Within RPBE, interstitial F at the Σ3 (112)[1-10] symmetric tilt grain boundary in L12 Al3Sc (0.61 solute atoms per nm²) (remark: not checked against measurements) is found to have a segregation energy from the same sort of site in bulk Al₃Sc (negative if bound) at the most stable site of -1.01 eV.